Computed values

At the r2SCAN+rVV10 level, Hg5TeS4 (P3m1, trigonal) shows a g(E_F) of 0.052 per eV per atom. At the r2SCAN level, EuAg2 (Imma, orthorhombic) shows a g(E_F) of 0.45 per eV per atom. At the r2SCAN level, Sr2Ni5Si4 (C2/m, monoclinic) shows a g(E_F) of 0.48 per eV per atom. According to r2SCAN, Gd2IrPb (P4/mmm, tetragonal) has a g(E_F) of 0.47 per eV per atom. According to r2SCAN, Ba2Pd5Ga3 (Ibam) has a g(E_F) of 0.38 per eV per atom. At the r2SCAN+rVV10 level, CaLa2Te3 (Immm, orthorhombic) shows a g(E_F) of 0.50 per eV per atom. According to r2SCAN+U, Ca2NiTaO6 (P21/m, monoclinic) has a g(E_F) of 0.17 per eV per atom. According to r2SCAN, Mn2CoGaN (C2/m) has a g(E_F) of 0.32 per eV per atom. According to r2SCAN, Ba3Zn4Sn4 (Immm, orthorhombic) has a g(E_F) of 0.25 per eV per atom. At the r2SCAN level, Sr2PdPtN (P4/mmm) shows a g(E_F) of 0.27 per eV per atom. According to r2SCAN, pentlandite-type Co8RhS8 has a g(E_F) of 0.27 per eV per atom. According to r2SCAN, Fe2CoB2 (Immm, orthorhombic) has a g(E_F) of 0.68 per eV per atom. According to r2SCAN, DyPtBi (F-43m, cubic) has a g(E_F) of 0.013 per eV per atom. According to r2SCAN, Zr3TiFe8 (R3m, rhombohedral) has a g(E_F) of 0.61 per eV per atom. According to r2SCAN, MnRh (Pm-3m, cubic) has a g(E_F) of 0.81 per eV per atom. According to r2SCAN, NiZnGa4 (P4/mcc) has a g(E_F) of 0.35 per eV per atom.